Al4Pd3Y2Mg (P-4m2), point defect Cu_Pd (8-fold site), 1 out of 12
functional: r²SCAN
cell length a: 4.120 Å
c: 11.23 Å
mean distance between the dopant and its 8 nearest neighbours: 2.804 Å
relative variation of the volume per atom: 0.019 %

NiAs-type AlP (P63/mmc), S substituting for P, 1 in 24
functional: r²SCAN
cell length a: 3.588 Å
c: 5.742 Å
mean distance between the dopant and its 6 nearest neighbours: 2.577 Å
relative variation of the volume per atom: 0.098 %

WSi5C6 (P2), P substituting for C (next to 3 Si and 1 W), 1 in 12
functional: r²SCAN
cell length a: 4.477 Å
unit-cell parameter b: 4.489 Å
c: 7.168 Å
mean distance between the dopant and its 4 nearest neighbours: 2.232 Å
relative variation of the volume per atom: 4.381 %

Al7La2Mg (P-4m2), point defect Cd_Al (site 1 of 5), 1 out of 28
functional: r²SCAN
cell length a: 4.398 Å
c: 11.34 Å
mean distance between the dopant and its 8 nearest neighbours: 2.934 Å
relative variation of the volume per atom: 0.500 %